a (11-23) grain boundary in Ru with S for its roomy atom and its tight atom taken out / PET-MAD (a learned potential) / E_seg per defect -1.24 eV / EGB 1.49 J/m^2 / excess free volume 0.885 angstrom
Σ7 (123) boundary in molybdenum with carbon occupying interstitial position 3 / r2SCAN (our DFT code, relaxing) / E_seg per defect -1.54 eV / excess free volume 0.473 angstrom / specific resistance 0.9813 fΩ m²
ruthenium (10-13) grain boundary containing interstitial sulfur (site 1) and interstitial carbon (site 3) / PET-MAD (a learned potential) / E_seg per defect -0.615 eV / EGB -0.262 J/m^2 / excess free volume 0.830 angstrom
Σ = 5 (210) molybdenum grain boundary with oxygen segregated to the tight substitutional site / r2SCAN (VASP, on a learned potential's structure, coarse mesh) / E_seg per defect -3.01 eV / EGB 0.0484 J/m^2
Cu Σ5(310) GB with S substituting for Cu at the expanded site / PET-MAD (a learned potential) / E_seg per defect -0.527 eV / EGB 0.527 J/m^2 / excess free volume 1.17 angstrom